Simulation summary

[PBEsol] tetragonal RhPt₂Zn (space group I4̄m2): Debye temperature derived from elastic moduli = 303.1 K
[HSE06] orthorhombic TiRh₅ (space group Cmmm): Debye temperature derived from elastic moduli = 498.5 K
[rVV10] InGeS3 (space group P-31m): Debye temperature derived from elastic moduli = 288.5 K
[HISS+SOC] rhombohedral NaLiSn₂F₆ (space group R3) (remark: doubtful): Debye temperature derived from elastic moduli = 162.8 K
[PBEsol] NbAuPd (space group Cmme) (remark: doubtful: it relaxed to a cell whose proportions differ from the given one's by over 8%): Debye temperature derived from elastic moduli = 246.7 K
[PBEsol] rhombohedral Ca₂LiO₂Br (space group R3̄m): Debye temperature derived from elastic moduli = 338.7 K
[PBEsol] orthorhombic In₃GaSb₄ (space group Amm2): Debye temperature derived from elastic moduli = 202.0 K
[MACE-MPA-0 (machine-learned potential)] orthorhombic Ta₄Mo₃Pt (space group Pmmm): Debye temperature derived from elastic moduli = 321.2 K